Task: estimate the PBE0-D3(BJ)//ωB97X-D3(BJ) result for the gas-phase ion-pair formation e⁻ + MeCH=NH → CH3CHN⁺ (rearranged) + H⁻ + e⁻ (parent molecule: ethanimine) (remark: not checked against measurements).
Answer: E_th (thermochemical, 0 K) 9.63 eV

Task: estimate the ωB97M-V//ωB97X-D3(BJ) result for the gas-phase dissociative ionization e⁻ + YI2 → YI + I⁺ + 2 e⁻ (remark: not checked against measurements; includes a large, rough spin-orbit shift).
Answer: E_th (thermochemical, 0 K) 13.76 eV

Task: estimate the B2GP-PLYP-D3(BJ)//ωB97X-D3(BJ) result for the gas-phase dissociative electron attachment e⁻ + SiH(OMe)3 → SiH(OMe)2⁻ + OCH3 (remark: not checked against measurements).
Answer: E_th (thermochemical, 0 K) 4.04 eV

Task: estimate the B2GP-PLYP-D3(BJ)//ωB97X-D3(BJ) result for the gas-phase dissociative ionization e⁻ + ZnMe(dmae) → ZnMe⁺ + dmae + 2 e⁻ (dmae: 2-dimethylaminoethoxo) (remark: not checked against measurements).
Answer: E_th (thermochemical, 0 K) 11.56 eV

Task: estimate the CCSD(T)//ωB97X-D3(BJ) result for the gas-phase dissociative electron attachment e⁻ + SiMe2Br → SiMeBr + CH3⁻ (remark: not checked against measurements).
Answer: E_th (thermochemical, 0 K) 2.30 eV

Q: What does B2GP-PLYP-D3(BJ)//ωB97X-D3(BJ) give for the gas-phase dissociative ionization e⁻ + IrCp(CO)(SMe2) → IrCp(CO)⁺ + Me2S + 2 e⁻ (remark: not checked against measurements)?
A: The E_th (thermochemical, 0 K) is 9.38 eV.

Task: estimate the r2SCAN-D4//ωB97X-D3(BJ) result for the gas-phase dissociative ionization e⁻ + NiMe → Ni⁺ + CH3 + 2 e⁻ (remark: not checked against measurements; the double hybrid and the other functionals disagree).
Answer: E_th (thermochemical, 0 K) 10.69 eV

Q: What does PBE0-D3(BJ)//ωB97X-D3(BJ) give for the gas-phase ion-pair process e⁻ + AlF₂(NH₂) → AlF₂⁺ + NH₂⁻ + e⁻ (remark: not checked against measurements)?
A: The E_th (thermochemical, 0 K) is 12.66 eV.

Task: estimate the PBE0-D3(BJ)//ωB97X-D3(BJ) result for the gas-phase dissociative electron attachment e⁻ + GeMe3(OPh) → GeMe3 + OPh⁻ (remark: not checked against measurements).
Answer: E_th (thermochemical, 0 K) 1.06 eV

Task: estimate the PBE0-D3(BJ)//ωB97X-D3(BJ) result for the gas-phase dissociative ionization e⁻ + InMe2(nPr) → InMe2⁺ + nPr + 2 e⁻ (remark: not checked against measurements).
Answer: E_th (thermochemical, 0 K) 8.21 eV

Task: estimate the CCSD(T)//ωB97X-D3(BJ) result for the gas-phase dissociative electron attachment e⁻ + GeH2(iPr) → GeH2 + iPr⁻ (remark: not checked against measurements).
Answer: E_th (thermochemical, 0 K) 2.13 eV

Q: What does CCSD(T)//ωB97X-D3(BJ) give for the IrO + Cl⁺ + 2e⁻ channel in the electron ionization of gas-phase IrOCl (remark: not checked against measurements; some of this molecule's thresholds have a large triples correction; spin-contaminated; a ground state's spin is unsure)?
A: The E_th (thermochemical, 0 K) is 17.22 eV.

Q: What does ωB97M-V//ωB97X-D3(BJ) give for the gas-phase electron-impact dissociative ionization Ga(OAc)₂ + e⁻ → OAc⁺ (rearranged) + Ga(OAc) + 2e⁻ (remark: not checked against measurements)?
A: The E_th (thermochemical, 0 K) is 9.91 eV.

Q: What does PBE0-D3(BJ)//ωB97X-D3(BJ) give for the gas-phase ion-pair formation e⁻ + SiMe3(OAc) → SiMe3⁺ + OAc⁻ + e⁻ (remark: not checked against measurements)?
A: The E_th (thermochemical, 0 K) is 8.18 eV.

Q: What does B2GP-PLYP-D3(BJ)//ωB97X-D3(BJ) give for the gas-phase DEA reaction OsOCl₂ + e⁻ → OsOCl⁻ + Cl (remark: not checked against measurements)?
A: The E_th (thermochemical, 0 K) is 1.60 eV.

Q: What does CCSD(T)//ωB97X-D3(BJ) give for the Al⁻ + CF₃ channel in DEA to Al(CF₃) in the gas phase (remark: not checked against measurements)?
A: The E_th (thermochemical, 0 K) is 2.66 eV.